When the mean spectrum of 8 random O atoms in amorphous In-Zn-O with In:Zn = 5:1 (defect-free, quenched sample 6, 1 eV broadening, energy scale calibrated to ZnO's measured peak) is calculated with r²SCAN with a full core hole (remark: such values missed their lab check; a learned potential made the glass), the onset of the O K-edge absorption (where the cross-section reaches 0.25 Mb) is 531.51 eV, the centroid of the O K-edge absorption (over 528 to 548 eV) is 538.21 eV, the peak energy of the O K-edge absorption (1st of 2 peaks) is 533.3 eV and the peak energy of the O K-edge absorption (2nd of 2 peaks) is 538.2 eV.
We ran HSE06 hybrid DFT on La on Hf's site in a stack of monoclinic HfO<sub>2</sub>(010) between TiN(001) electrodes with 7.5 more O per nm² (5.7 Å from the electrode's outer plane at interface 1, in the monoclinic HfO2, at a site bonded to 7 O, 9.4×10¹³ per cm²) (remark: one site in one model) and found that its charge state at the electrode's Fermi level is -1 e, its number of Bader electrons that the electrode gains from the defect is -0.35, its length of the La atom's shortest bond, to O is 2.220 Å and its Bader charge of the La atom is 2.17 e.
We ran HSE06-D3(BJ)//r²SCAN+rVV10 on the reaction SH* → S* + H* (decomposition of an adsorbed fragment; the group's H moves to a surface Ge atom that is bonded to its site, and its S atom bonds to a surface Ge atom that is two bonds from its site) at neighbouring atoms of two dimers in one row (Ge-SH and Ge-H) on Ge(001)-(2×1), bare except at the reaction site (2.56 nm² cell) (remark: not checked against measurements; a state with two lone dangling bonds may have a lower, spin-polarized form) and found that its reaction energy is 0.45 eV.
We ran RPBE//rev-vdW-DF2 on AlH(CH3) adsorbed on Al-terminated θ-CuAl2(001) precovered with 2.2 Me-amd per nm² (1.83 nm² cell, Me-amd: N,N'-dimethylacetamidinate) (remark: the same calculation in rev-vdW-DF2 missed its lab check on clean surfaces; the layer has a lower arrangement that the search missed) and found that its formation energy (against Al(s) and CH4(g)) is 0.45 eV.
When polar orthorhombic (Pca21) HfO<sub>2</sub> with Al on 6.25% of the cation sites and Nb on 6.25% of the cation sites ((001) film at 0% biaxial strain, one quasi-random Hf28Al2Nb2O64 cell, uniform polarization reversal with the polar and spacer layers swapping roles) is calculated with HSE06 on r²SCAN+rVV10 geometries, the theoretical band gap (at the transition state) is 4.70 eV.
We ran RPBE on interstitial B at the Σ5 (310)[001] symmetric tilt grain boundary in CsCl-type NiAl (one B atom per 0.52 nm² of boundary, pulled along its normal at 0 K with the lateral lattice held, 112-site bicrystal 5.7 Å across at its narrowest with boundaries 13 Å apart) (remark: not checked against measurements) and found that its change in the ideal tensile strength from the clean boundary's is 10.0 %.
When Ba<sub>Bi</sub> in BiSbTe<sub>3</sub> (space group #10) (an ordered alloy, with the pure elements as reservoirs) is calculated with rev-vdW-DF2 with HSE06 band edges (remark: an unsure finite-size correction; not checked against measurements), the formation energy with Fermi level in mid gap is -2.44 eV and the most stable charge with Fermi level in mid gap is -1 e.
When a Ba<sub>Hf</sub>-C<sub>O</sub> pair in monoclinic HfO<sub>2</sub> (space group #14) (charge +2, on the O site with 3 Hf at 2.04 to 2.14 Å) is calculated with r2SCAN meta-GGA (remark: such values missed their lab check), the initial-state O 1s binding-energy shift from the perfect crystal (one atom 4.2 Å from the defect's centre) is -0.20 eV, the initial-state O 1s binding-energy shift from the perfect crystal (one atom 4.5 Å from the defect's centre) is 0.82 eV, the initial-state O 1s binding-energy shift from the perfect crystal (one atom 4.6 Å from the defect's centre) is 0.72 eV and the initial-state O 1s binding-energy shift from the perfect crystal (one atom 5.3 Å from the defect's centre) is 0.74 eV.
We ran HSE06 hybrid DFT on B<sub>C</sub> in 3C-SiC (space group #216) (net spin 1 μB at charge 0 and 0 μB at charge -1) (remark: such values missed their lab check) and found that its relaxation energy (charge 0, from the geometry of charge -1) is 0.34 eV, its Huang Rhys factor (charge 0, from the geometry of charge -1) is 4.8, its effective phonon energy (charge 0, along the 0/-1 configuration coordinate) is 63 meV, its relaxation energy (charge -1, from the geometry of charge 0) is 0.43 eV, its Huang Rhys factor (charge -1, from the geometry of charge 0) is 5.4 and its effective phonon energy (charge -1, along the 0/-1 configuration coordinate) is 74 meV.
When amorphous Si<sub>2</sub>N<sub>2</sub>O with one added W atom (charge 0, mean over cells) is calculated with r2SCAN meta-GGA (remark: not checked against measurements; a learned potential made the glass; a lower path may be missing; the guest binds to a flaw of the glass in some cells), the barrier to migrate 10 Å from its lowest site is 4.08 eV.
When Sc on Si's site in Si2N2O (space group Cmc21) (charge 0, spin 1/2, about C1 symmetry, nucleus: Si with 1 O at 1.62 Å and 3 N at 1.71 to 1.75 Å, 1.75 Å from the atom with the most spin) is calculated with r²SCAN on HSE06 geometries (remark: the isotropic part lacks core polarization), the isotropic ²⁹Si hyperfine coupling a is 25.9 MHz and the axial ²⁹Si hyperfine coupling b (A∥ = a + 2b) is 0.19 MHz.
We ran r²SCAN+rVV10 on Mn<sub>i</sub> in α-MoTe<sub>2</sub> (remark: a lower state may be missing) and found that its unpaired electrons (charge +1) is 4, its unpaired electrons (charge 0) is 3, its local moment on the Mn atom (charge +1, in its PAW sphere) is 4.03 μB and its local moment on the Mn atom (charge 0, in its PAW sphere) is 2.72 μB.
When an O atom (bonded to 1 In and 3 Zn at 1.93 to 2.22 Å) in amorphous In-Zn-O with In:Zn = 1:2 (defect-free, quenched sample 3) is calculated with r²SCAN with semicore states (remark: such values missed their lab check; a learned potential made the glass), the quadrupole coupling C_Q of ¹⁷O is -1.70 MHz.
We ran r2SCAN meta-GGA on substitutional vanadium on the Zn site in wurtzite ZnO (space group #186) (net spin 1 μB at charge +2 and 2 μB at charge +1) (remark: such barriers missed their lab check, and real ones can be far lower) and found that its classical capture barrier from the configuration-coordinate curves (hole capture at charge +1) is 0.00 eV.
We ran r²SCAN+rVV10//rev-vdW-DF2 on HfBr* + H* → Hf* + HBr* on Si-terminated HfSi(210) (axes b < c < a) (remark: the same calculation in rev-vdW-DF2 missed its lab check; no saddle, and the path may rise further) and found that its energy of the proposed path's top above the separately adsorbed reactants is 2.90 eV.
We ran HSE06 on r²SCAN geometries on a Ga atom (bonded to 4 O; 3.52 Å from the defect) at an O vacancy (charge +2; the missing O was bonded to 1 Ga and 3 Zn; nearest metals Zn at 2.3 Å, Zn at 2.4 Å, Zn at 2.7 Å, Ga at 3.0 Å and Ga at 3.5 Å) in amorphous Ga-Zn-O with Ga:Zn = 1:2 (remark: such values missed their lab check; a learned potential made the glass) and found that its quadrupole coupling C_Q of ⁷¹Ga is 18.9 MHz.